Simulation summary

Within r2SCAN+rVV10, the reaction Al-O + HF → Al-F + H-O of one molecule with one Al-O bond in amorphous Al2O3 (at one 1.68 Å bond picked for a low product, with the attacked Al bonded to 4 O, and the leaving O to 2 Al at an angle of 125° to the bond, in the product) (remark: a learned potential made the glass; other bonds change too; the molecule falls apart with no barrier; the attacked bond doesn't fully break) is found to have a q_Bader(attacked Al) of 2.51 e, a Bader charge on the leaving O atom of -1.51 e, a Bader charge q of the F from the incoming molecule of -0.91 e and a Bader charge on the transferred H atom of 0.65 e.

The reaction Al-N + HCl → Al-Cl + H-N of one molecule with one Al-N bond in AlN in non-crystalline form (at one 1.92 Å bond picked as typical, with the attacked Al bonded to 4 N, and the leaving N to 4 Al at angles of 102°, 106° and 124° to the bond, before the molecule comes) was studied in r2SCAN+rVV10 (remark: a learned potential made the glass), where its q_Bader(attacked Al) equals 2.40 e and its Bader charge on the leaving N atom equals -2.39 e.